At the GGA-PBEsol level, Liᵢ⁰ in B1 lead monosulfide (lead-rich, 32 atoms/cell) shows an E_f of -0.4 eV. At the PBE+D3 level, a sheet of SnSSe in P3m1 (1 layer) (remark: doubtful) shows an electron affinity of 5.1 eV.